Computed values

Task: estimate the r2SCAN+rVV10 result for a neutral aluminum antisite on the nickel site in tetragonal Al1 Cu2 Ni1 [I-4m2] (32-atom supercell).
Answer: DOS within ~0.4 eV of EF 0.383 states/eV per atom

Task: estimate the r2SCAN+SOC result for the (110) surface of Pd8AuIn2 [C2/m] (7.7 Å film) (remark: doubtful: it includes the strain energy of another functional's geometry).
Answer: surface energy 1.57 J/m2

Task: estimate the rev-vdW-DF2 result for hexagonal Cu2 Sn1 Sr1 [P63/mmc].
Answer: formation energy -0.19 eV per atom

Task: estimate the GGA-PBEsol result for a (11-20)-oriented surface of rhombohedral Cs1 S2 Tb1 [R-3m] (6.1-Å-thick slab).
Answer: surface energy 0.65 J/m2

Task: estimate the r2SCAN+SOC result for a neutral native zinc interstitial in hexagonal La6 Rh1 Zn2 [P-62m] (27-atom supercell).
Answer: DOS within ~0.4 eV of EF 1.085 states/eV per atom

Task: estimate the r²SCAN result for monoclinic Al1 Ga1 S1 Se2 [Cc].
Answer: average electron effective mass 0.27 m_0

Task: estimate the HSE12s result for a (1 0 0)-oriented surface of orthorhombic Cl1 I2 Li3 [Imm2] (4.3-Å-thick slab).
Answer: theoretical band-gap energy 5.84 eV

Q: What does GGA-PBEsol give for a strontium-on-lanthanum substitution in hexagonal Al3 La1 Ni2 [P6/mmm] (substituted fraction x = 1/9)?
A: The DOS within ~0.4 eV of EF is 0.648 states/eV per atom.

Q: What does GGA-PBEsol give for Ga substituting for Zn in SrCa2Zn2 [P4/mbm] (1 in 12)?
A: The substitution energy E_sub is -0.41 eV.

Q: What does r2SCAN+SOC give for orthorhombic Al2 Mo1 Ti1 [Imm2]?
A: The formation energy is -0.30 eV per atom.

Q: What does rMS-RPBEl give for a neutral cobalt monovacancy in hexagonal Co3 Mo2 Ru3 [P-6m2] (24 atoms per supercell, pure elements as reference) (remark: doubtful: it includes the strain energy of another functional's geometry)?
A: The formation enthalpy is 2.44 eV.

Q: What does HSE give for a neutral nickel monovacancy in rhombohedral Ba2 Ge1 Ni1 [R3m] (28 atoms per supercell, pure elements as reference) (remark: doubtful: it includes the strain energy of another functional's geometry)?
A: The formation enthalpy is 0.60 eV.

Task: estimate the N12 result for Sn substituting for Bi in Sr2LuBiO6 [R-3] (1 in 4).
Answer: substitution energy E_sub -0.71 eV

Q: What does GGA-PBEsol give for the (100) surface of ScFeGe [I4/mmm] (7.8 Å film)?
A: The work function is 4.07 eV.

Q: What does r²SCAN give for a (1 1 0)-oriented surface of orthorhombic Al2 N1 P1 [Pmc21] (9.0-Å-thick slab)?
A: The surface energy is 0.95 J/m2.

Q: What does vdW-DF-C09 give for monoclinic Cu2 Te3 Zr1 [C2/m]?
A: The DOS within ~0.4 eV of EF is 0.125 states/eV per atom.